* Hg$_5$Se$_3$Te$_2$ in No. 44, (100) surface plane, thickness t = 8.9 Å: DFT (PBEsol) (remark: doubtful: the cells may differ in a second way, such as a distortion that only some of them made, so their differences needn't come from the stated change) theoretical band gap 0.6 eV
* intermetallic Sc$_2$RuBi in No. 123, substitutional Mn impurity at the Sc site (MnSc), 1/16 substitution: r²SCAN+rVV10 (remark: doubtful: it includes the strain energy of another functional's geometry) substitution energy 1.2 eV